DFT results

A full inhibitor layer of benzoic acid (bound by PhCOOH + OH* → C7H5O2* + H2O) on methylated amorphous SiO2 as a model for SiOCH, with 2.8 Si–CH3 nm⁻² and 1.4 OH nm⁻² (in-plane cell area 1.45 nm², areal density of 0.7 molecules/nm²) was studied in r2SCAN+rVV10 (remark: another form might fill its gaps; one patch of a glass that a learned potential made; the slab may have a lower form; this layer may not form), where its highest occupied level of the slab (relative to vacuum) equals -6.69 eV and its lowest unoccupied level of the slab (relative to vacuum) equals -2.28 eV.